DFT results

PBEsol+U predicts that cubic barium titanate ((001) biaxial strain, ε = +1%) (remark: doubtful) has a reciprocal of the direction-averaged inverse hole effective mass of 1.091 m0. GGA-PBEsol gives Mg$_{4}$Zn$_{3}$O$_{7}$ (R$\bar{3}$m, #166) (+3% uniaxial deformation along [1$\bar{1}$00], cell otherwise fixed) a reciprocal of the direction-averaged inverse hole effective mass of 1.249 m0, a strain energy per atom of 7.558 meV atom⁻¹ and an applied uniaxial stress (σ > 0 for tension) of 8.659 GPa. revPBE predicts that Tl2LiBiCl6 (P4/mmm) has a reciprocal of the direction-averaged inverse hole effective mass of 0.199 m0. r²SCAN predicts that AlInN2 (Cm) (+1.5% biaxial strain in the (001) plane, other dimensions held) has a reciprocal of the direction-averaged inverse hole effective mass of 0.432 m0.